Formula; Symmetry; Method; Remark; ΔH_mix relative to Mg2Cd3Te5 (I-4m2) and Mg2Hg3Te5 (I-4m2) [meV/atom]
Mg4CdHg5Te10; C2; DFT-PBEsol; -; 1.048
Mg2CdHg2Te5; C222, #21; HISS; doubtful: it includes the strain energy of another functional's geometry; 1.242